DFT results

Compound  Symmetry  Case  Functional  Remark  Computed E_g [eV]
rhombohedral ordered MgS0.5Se0.5  R-3m, no. 166  -  MS0  -  2.66
tetragonal C1 Hf2 In1 Zr1  P4/mmm, no. 123  using the Hf2TiInC cell parameters  DFT-LDA  -  0.00
orthorhombic ordered Cd0.5Hg0.5S0.75Se0.25  Pmm2, no. 25  -  GGA-PBEsol  doubtful: the gap is so narrow that the bands may be crossed or inverted  0.02
triclinic Al1 H2 I5  P1, no. 1  -  HSEsol  -  4.54